Computed values

SiO2(101) (α-cristobalite, 4.9 single silanols/nm²), band of the O-H stretch of weakly hydrogen-bonded OH bonded to Si (the higher in wavenumber of 2 such; one mode per cell) at the reacting site before the step O-H* + Ir(MeCp)(chd) → O-Ir(chd)* + MeCpH (chd = 1,3-cyclohexadiene), 1.6 nm² supercell by r2SCAN+rVV10 (remark: such values missed their lab check in r2SCAN+rVV10; rough for a hydrogen-bonded group) => ν_anh (Morse estimate) 3582 cm-1